{"formula": "Ca4AsSbO", "sg": "#107", "xc": "PBEsol+D3", "elastic constant C13 [GPa]": 28.17, "elastic constant C33 [GPa]": 85.06, "elastic constant C44 [GPa]": 32.60, "Poisson's ratio (Hill average)": 0.219, "longitudinal speed of sound in a polycrystal [km/s]": 5.307, "transverse speed of sound in a polycrystal [km/s]": 3.185}
{"formula": "rubidium sodium beryllium phosphide (RbNaBe2P2)", "sg": "#99", "xc": "optB88-vdW", "remark": "doubtful", "hole mass (harmonic mean over directions) [m_e]": 0.459}
{"formula": "BiAlO3", "sg": "Cm", "xc": "DFT-HSE06", "calculated band gap [eV]": 3.3}
{"formula": "MnCu2SnTe3Se", "sg": "#8", "xc": "DFT-PBEsol", "net moment [μB per atom]": 0.6}
{"formula": "Mg2PN3", "sg": "Cmc21", "case": "+1% uniaxial strain along [001]", "xc": "DFT-r2SCAN", "longest distance from P to its first shell of neighbours [Å]": 1.701, "mean transverse strain [%]": -0.262}
{"formula": "YNaSSe", "sg": "Cmmm", "xc": "r²SCAN+D3(BJ)", "volume [Å³ per atom]": 24}
{"formula": "lithium aluminate (LiAlO2)", "sg": "#122", "case": "with the lattice vectors of LiGaO2", "xc": "DD-RSH-CAM", "calculated smallest direct gap [eV]": 9.336}
{"formula": "zirconium manganese oxide (ZrMn2O6)", "sg": "#162", "xc": "DFT-HSE06", "remark": "not the ground state", "volume [Å³ per atom]": 10}